Simulation summary

PtSi3 (Im-3) | r2SCAN | heat of formation: -0.14 eV atom⁻¹
Ni2Al2O5 (P21/m) | r2SCAN+U | heat of formation: -2.41 eV atom⁻¹
BaCu3NbO5 (P2221) | HSE06 | heat of formation: -1.85 eV atom⁻¹
WCaSrO5 (P2_12_12_1) | r2SCAN | heat of formation: -2.96 eV atom⁻¹
Mn7Nb4Zr2 (R-3m) | r2SCAN | heat of formation: -0.07 eV atom⁻¹
Be9Mg2Si2 (I4/mcm) | r2SCAN | heat of formation: 0.21 eV atom⁻¹
Ir2SnO7 (Cmc2_1) | r2SCAN+rVV10 | heat of formation: -1.06 eV atom⁻¹
Mo3BN5 (P1) | r2SCAN | heat of formation: -0.66 eV atom⁻¹
AlCuBa4Sb4 (I222) | r2SCAN+rVV10 | heat of formation: -1.02 eV atom⁻¹
CrN4H12ICl2 (C2/m) | r2SCAN+rVV10 | heat of formation: -0.69 eV atom⁻¹
FeYC (Pnma) | r2SCAN | heat of formation: -0.13 eV atom⁻¹
CuRuFeMnTi2 (P4/nmm) | r2SCAN | heat of formation: -0.34 eV atom⁻¹
Ag2Fe2ZrO5 (P-1) | r2SCAN+U | heat of formation: -1.87 eV atom⁻¹
TiV (Pm-3m) | r2SCAN | heat of formation: -0.10 eV atom⁻¹
cubic Laves phase Fe2Am | r2SCAN | heat of formation: 0.13 eV atom⁻¹
Sc2Ni2O5 (P-3m1) | r2SCAN+U | heat of formation: -2.59 eV atom⁻¹
Ni4MgS5 (Amm2) | r2SCAN+rVV10 | heat of formation: -0.67 eV atom⁻¹
Ru2CaO5 (P4_2/mnm) | HSE06 | heat of formation: -1.55 eV atom⁻¹
Sn3SbAs (P3m1) | r2SCAN+rVV10 | heat of formation: 0.03 eV atom⁻¹
AlBiSe2F4 (P2_1/c) | r2SCAN+rVV10 | heat of formation: -2.43 eV atom⁻¹
Ag3VO4 (silver orthovanadate) (P2_12_12_1) | HSEsol | heat of formation: -1.10 eV atom⁻¹
MoMg2O4 (Fd-3m) | r2SCAN | heat of formation: -2.44 eV atom⁻¹
SnZnRu3FeMoNb (P4/nmm) | PBEsol | heat of formation: -0.12 eV atom⁻¹
ScZnO (P3) | r2SCAN | heat of formation: -2.20 eV atom⁻¹
VOF (vanadium(III) oxyfluoride) (P2_1/c) | r2SCAN+U | heat of formation: -2.83 eV atom⁻¹
MnN2 (Pa-3), no spin | r2SCAN | heat of formation: 0.51 eV atom⁻¹
Nb2MgN4 (P4_12_12) | r2SCAN | heat of formation: -1.12 eV atom⁻¹
Hg2AuRh3Y2 (P-4m2) | r2SCAN+rVV10 | heat of formation: -0.56 eV atom⁻¹
Co2Fe2B (P2_1/m) | r2SCAN | heat of formation: -0.21 eV atom⁻¹
V2Cr3Si (Cmmm) | r2SCAN | heat of formation: -0.19 eV atom⁻¹
MoLa2O6 (R-3) | r2SCAN | heat of formation: -3.02 eV atom⁻¹
RuWHf (Cmcm) | r2SCAN | heat of formation: -0.33 eV atom⁻¹